First-principles data

According to DD-r2SCAN, the Be(Si)–O(i) center in 4H-SiC (P6_3mc, no. 186) (ground-state configuration in each charge state) (remark: not checked against measurements) has a defect relaxation volume in charge state -1 at EF = E_VBM of 8.4 Å^3, a relaxation volume for q = -1, EF at the CBM of 7.9 Å^3, a dΔE_f/dε for (001) in-plane biaxial strain (positive in tension), q = -1, εF = 0 at the VBM of -184 meV/%, a dE_f/dε for uniaxial stress ∥ [100] (ε > 0 in tension, q = -1, EF = E_VBM, min. over orientations) of -110 meV/% and a formation energy change per unit tensile strain under [100] uniaxial stress, highest value over orientations, q = -1, EF at the valence band maximum of -1 meV/%.